{"formula": "AgCoGe2", "sg": "Pmn21", "xc": "AM05", "remark": "doubtful: it includes the strain energy of another functional's geometry", "energy of formation [eV per atom]": 0.1}
{"formula": "2H-tungsten(IV) selenide", "case": "+1% biaxial strain parallel to (0001)", "xc": "GFN1-xTB (tight binding)", "calculated band gap [eV]": 1.4, "experiment": "unstrained WSe2 (2H, P63/mmc): band gap = 1.2 eV (bulk, indirect)"}
{"formula": "Al5InP6", "sg": "Cm", "xc": "r²SCAN", "hole mass (harmonic mean over directions) [m_e]": 0.358}
{"formula": "Fe3Al (triiron aluminide)", "sg": "Fm-3m", "xc": "SCAN", "density of states within about 0.2 eV of the Fermi level [states/eV per atom]": 0.994, "mean Fermi velocity [10⁵ m/s]": 2.869, "spin polarisation near the Fermi level [%]": -64.39, "largest spin moment on one atom [μB]": 2.537, "experiment": "ordered moment = 1.46 μB (for Fe, Fe II site, average)"}
{"formula": "AgCaGaSb2", "sg": "P3m1", "case": "+2% biaxial (0001) strain at constant perpendicular cell length", "xc": "LDA", "density of states within about 0.2 eV of the Fermi level [states/eV per atom]": 0.296}
{"formula": "Mo2SeS3", "case": "sheet, -1.6% biaxial strain in its plane", "xc": "HSE03", "remark": "doubtful", "ionization potential [eV]": 5.8}
{"formula": "cubic SrZrO3", "sg": "Pm-3m", "xc": "SCAN", "Poisson's ratio (Hill average)": 0.257, "longitudinal speed of sound in a polycrystal [km/s]": 7.516, "transverse speed of sound in a polycrystal [km/s]": 4.301, "elastic Debye temperature [K]": 587.0, "experiment": "SrZrO3 (Pnma): Poisson's ratio = 0.25"}
{"formula": "InS", "sg": "C2/m", "case": "-1% biaxial strain in the (001) plane", "xc": "revPBE+D3(BJ)", "energy relative to the unstrained cell [meV/atom]": 1.310, "mean in-plane stress, positive in tension [GPa]": -0.964}
{"formula": "Co4Li3O8Sb", "sg": "C2/m", "xc": "PBE+U", "energy of formation [eV per atom]": -1.7}
{"formula": "C2Se2Zn", "sg": "Pc", "case": "-2.4% biaxial strain parallel to (010)", "xc": "GGA-PBEsol", "lattice constant a [Å]": 5.105, "lattice constant b [Å]": 4.480, "lattice constant c [Å]": 6.677, "density [g/cm³]": 5.630, "mean distance to the nearest neighbour [Å]": 1.815, "shortest distance from Zn to its first shell of neighbours [Å]": 2.137}
{"formula": "C6Si5Ta", "sg": "P31m", "xc": "PET-OMat-S (machine-learned potential)", "shear modulus (Hill average) [GPa]": 132.1, "Young's modulus (Hill average) [GPa]": 324.2, "elastic constant C11 [GPa]": 390.7, "elastic constant C12 [GPa]": 108.9, "elastic constant C13 [GPa]": 97.68, "elastic constant C33 [GPa]": 393.3}
{"formula": "Hg2SeTe", "sg": "R3m", "case": "+2% uniaxial strain along [0001]", "xc": "HSE06", "calculated band gap [eV]": 0.0}